Computed values

ScPb2NbO6 [Pmm2], +1.5% uniaxial strain along [010], other dimensions held by PBEsol -> strain-induced change in total energy 1.983 meV/atom, uniaxial normal stress (compression negative) 3.243 GPa
full-Heusler NbFe2Al [Fm-3m], biaxially strained by +1.5% in the (001) plane by PBEsol -> strain-induced change in total energy 7.399 meV/atom, average in-plane normal stress (+ tensile, − compressive) 6.572 GPa
hexagonal ordered W0.5Mo0.5SSe [P-6m2], biaxially strained by +2.4% in the (0001) plane by GFN1-xTB (tight binding) (remark: doubtful: it relaxed to a cell whose proportions differ from the given one's by over 8%) -> strain-induced change in total energy 12.14 meV/atom, average in-plane normal stress (+ tensile, − compressive) 4.291 GPa
trigonal EuGeN2 [P3m1], uniaxial [1-100] strain of +1.2% by MACE-MPA-0 (machine-learned potential) (remark: doubtful: it relaxed to a cell whose proportions differ from the given one's by over 8%) -> strain-induced change in total energy 0.565 meV/atom, uniaxial normal stress (compression negative) 0.899 GPa
fluorite-type cobalt disilicide [Fm-3m], biaxially strained by -2% in the (001) plane by PET-OMat-S (machine-learned potential) -> strain-induced change in total energy 8.617 meV/atom, average in-plane normal stress (+ tensile, − compressive) -4.884 GPa
cubic ordered Ba0.5Sr0.5RuO3 [Fm-3m], biaxially strained by -1.5% in the (111) plane by SevenNet-0 (machine-learned potential) -> strain-induced change in total energy 4.513 meV/atom, average in-plane normal stress (+ tensile, − compressive) -3.754 GPa
hexagonal Y2ScAlO6 [P-6m2], biaxially strained by -0.5% in the (0001) plane by PBEsol -> strain-induced change in total energy 0.530 meV/atom, average in-plane normal stress (+ tensile, − compressive) -1.350 GPa
monoclinic Sc2ZnSiO6 [P21/c], applied [100]–[010] shear of +0.75% by PBEsol -> strain-induced change in total energy 0.137 meV/atom, shear stress component 0.628 GPa
rhombohedral ordered LiTa0.5Nb0.5O3 [R3], uniaxial [11-20] strain of -2.4% by PET-OMat-S+D3(BJ) (machine-learned potential) -> strain-induced change in total energy 3.610 meV/atom, uniaxial normal stress (compression negative) -4.488 GPa
rhombohedral LiAgTa2O6 [R3], biaxially strained by -2% in the (0001) plane by PBE -> strain-induced change in total energy 6.997 meV/atom, average in-plane normal stress (+ tensile, − compressive) -4.450 GPa
WReS4, 2D sheet, ε_biax = +2% in plane by SevenNet-0 (machine-learned potential) -> strain-induced change in total energy 10.03 meV/atom, avg. in-plane σ2D (tension > 0) 2.613 N/m
t-selenium, uniaxial [1-100] strain of -3% by PBE+D3(BJ) -> strain-induced change in total energy 1.784 meV/atom, uniaxial normal stress (compression negative) -0.769 GPa
C54-titanium disilicide, uniaxial [001] strain of +2% by PET-OMAD-S (machine-learned potential) -> strain-induced change in total energy 5.493 meV/atom, uniaxial normal stress (compression negative) 6.319 GPa
rhombohedral ordered Mg0.5Zn0.5Se [R-3m], uniaxial [0001] strain of +2% by PBE -> strain-induced change in total energy 2.536 meV/atom, uniaxial normal stress (compression negative) 2.092 GPa
orthorhombic tridymite (SiO2) [C2221], +2% biaxial strain in the (001) plane by non-SCC DFTB (tight binding) -> strain-induced change in total energy 2.657 meV/atom, average in-plane normal stress (+ tensile, − compressive) 1.530 GPa
hexagonal ordered Ta0.5Nb0.5C [P-6], biaxially strained by -1.6% in the (0001) plane by CHGNet 0.3.0 (machine-learned potential) -> strain-induced change in total energy 9.191 meV/atom, average in-plane normal stress (+ tensile, − compressive) -7.104 GPa